Computed values

Q: What does r²SCAN+rVV10 give for the (211) surface of La3SnO in Pm-3m?
A: The surface energy is 1.14 J/m².

Q: What does r²SCAN+rVV10 give for the Er2NiRhSb2 (100) surface in P-4m2 (spin-paired calculation)?
A: The surface energy is 1.50 J/m².